Simulation summary

At the PBEsol level, Co₂HfSi₂ (space group I4/mmm, No. 139) (+2.4% equibiaxial strain in (001), other strain components zero) shows a density of states within about 0.2 eV of the Fermi energy of 0.612 states/eV per atom and a mean in-plane stress σ∥ (positive = tensile) of 9.763 GPa.
According to MACE-MPA-0 (machine-learned potential), zinc silicon nitride (space group R3m, No. 160) has a volume of 10.9 Å³ per atom.
According to r2SCAN, scandium(III) oxide (space group R3̄, No. 148) (under 4 GPa pressure) has a relative enthalpy ΔH vs. the R3̄c polymorph of 75.63 meV per atom.
At the PBE level, PbSi₂N₄ (space group P2₁/m, No. 11) shows an effective mass of electrons of 0.43 m0.
According to PBEsol, BaSrCdAs₂ (space group P3m1, No. 156) has a volumetric mass density of 5.420 g cm⁻³, an average nearest-neighbour interatomic distance of 2.980 Å, a unit cell dimension a of 4.610 Å, a c-axis length of 8.109 Å and a mean distance d_avg of the 3 nearest atoms from the Cd site of 2.750 Å.
At the RPBE+D3 level, Na₂Zn₂CSe (space group P4mm, No. 99) shows a hole effective mass mh* harmonically averaged over directions of 0.812 m0.
According to HSE06, In₂AlAs₃ (space group I4̄m2, No. 119) has a computed Eg (direct) of 0.828 eV.
At the PBE level, LaOs3Pb2 (space group P6/mmm) shows a volumetric mass density of 14.49 g cm⁻³, an average nearest-neighbour interatomic distance of 2.867 Å, a unit cell dimension a of 5.805 Å, a c-axis length of 4.413 Å and a mean distance d_avg of the 8 nearest atoms from the Os site of 2.836 Å.
At the HSE06 level, a 2D sheet of titanium dibromide (uniaxial ε = +1.2% along the shortest lattice translation) shows an ionization energy of 4.84 eV.
According to PBEsol, ordered ZrGe₀.₅Si₀.₅O₄ (space group I4̄, No. 82) has a heat of formation of -2.95 eV per atom.
At the PBEsol level, a sheet of GeSb2Se4 (remark: doubtful) shows an electron affinity (EA) of 4.77 eV.
According to PBE+U, Li5Cr4MnO10 (space group R-3m) has a volume of 9.3 Å³ per atom.